Calculated properties

a Si dangling bond (backed by three O) with added OH near the interface of SiO2 on the polar faces of 4H-SiC (4.6 Å into the amorphous SiO2 from interface 1, the Si face, (0001), of 4H-SiC against SiO2) was studied in HSE06 (remark: one site in one model; shallow levels aren't counted; a lower structure may be missing), where its stable charge state q for all Fermi levels in the 4H-SiC gap equals 0.00 e.